First-principles data

Task: estimate the r2SCAN+rVV10 result for the band of the Si-O stretch of OH bonded to Hf and Si (one mode per cell) at the reacting site after the step O-HfBr3* + H2O → O-HfBr2(OH)* + HBr (earlier: HfBr4 binds at O-H and loses Br as HBr) on α-cristobalite SiO₂(101) slab bearing 4.9 single silanols (≡Si-OH) per square nanometer of surface (A_cell = 1.6 nm²) (remark: the product may have lower forms).
Answer: average length of the bonds undergoing the stretching vibration 1.654 Å and Cartesian IFC between the bonded atoms in the bond direction 21.8 eV/Å²

Q: What does GGA-PBEsol give for the band of the Si-Cl stretch of Cl bonded to Hf and Si (mixed with the symmetric Si-Cl stretch of Cl bonded to Si; skeletal bend at Si bonded to three Cl and O; one mode per cell) at the reacting site after the step SiCl4 → SiCl3* + Cl* on adsorbate-free monoclinic HfO₂(1̄11) (A_cell = 1.3 nm²) (remark: the product may have lower forms)?
A: The average length of the bonds undergoing the stretching vibration is 2.087 Å.

Q: What does rev-vdW-DF2 give for the band of the N-C stretch of CH3 bonded to N (mixed with the N-C stretch of CH2 bonded to C and N; C-C stretch of CH3 bonded to C; the highest in wavenumber of 3 such; one mode per cell) at the reacting site after the step N-H* + Hf(NEtMe)4 → N-Hf(NEtMe)3* + HNEtMe on β-Si3N4(0001) with 6.0 NH2 and 6.0 NH per nm² (1.5 nm² cell) (remark: the product may have lower forms)?
A: The average length of the bonds undergoing the stretching vibration is 1.456 Å.

Task: estimate the rev-vdW-DF2 result for the band of the Si-O stretch of OH bonded to Si (mixed with the motion of the slab's own bonds; bend of OH bonded to Si; one mode per cell) at the reacting site after the step H2O(g) → OH* + H* (at the two atoms of one dimer (bare Si and bare Si)) on clean Si(001)-2×1 (2.4 nm² cell) (remark: the product may have lower forms).
Answer: average length of the bonds undergoing the stretching vibration 1.675 Å

Task: estimate the GGA-PBEsol result for the band of the Ga-O stretch of O bonded to Ga and W (mixed with the W-O stretch of O bonded to Ga and W; one mode per cell) at the reacting site after the step O-WF5* + H2O → O-WF4(OH)* + HF (earlier: WF6 binds at O-H and loses F as HF) on amorphous InGaZnO₄ surface model (OH coverage = 6.9 nm⁻²) (A_cell = 1.2 nm²) (remark: one small patch, and a learned potential made the glass; the product may have lower forms).
Answer: average length of the bonds undergoing the stretching vibration 1.894 Å

Q: What does r2SCAN+rVV10 give for the band of the Ge-S stretch of SH bonded to Ge (2 modes per cell) at the reacting site before the step S-H* + MoO2Cl2 → S-MoO2Cl* + HCl on SH/H-terminated Ge(100)-(2×1) (one of each per dimer, all SH on the same side of the dimer row) (A_cell = 1.3 nm²)?
A: The average length of the bonds undergoing the stretching vibration is 2.242 Å and the Cartesian IFC between the bonded atoms in the bond direction is 10.4 eV/Å².

Task: estimate the rev-vdW-DF2 result for the band of the symmetric C-H stretch of CH3 bonded to O (one mode per cell) at the reacting site before the step OMe* + H* → MeOH (earlier: MeOH dissociates at a bond to H) on bare (110)-oriented Mo (A_cell = 1.1 nm²).
Answer: average length of the bonds undergoing the stretching vibration 1.102 Å

Q: What does r2SCAN+rVV10 give for the band of the Ru-C stretch of CH bonded to two C and Ru (mixed with the skeletal bend at CH bonded to two C and Ru; one mode per cell) at the reacting site after the step RuCp2 → Ru(C5H5)* + C5H5* on Ru(0001) covered by a quarter monolayer of hcp-hollow O in a (2×2) structure (A_cell = 1.0 nm²) (remark: the product may have lower forms)?
A: The average length of the bonds undergoing the stretching vibration is 2.197 Å, the Cartesian IFC between the bonded atoms in the bond direction is 4.7 eV/Å² and the contribution of the assigned motion to the band is 42 %.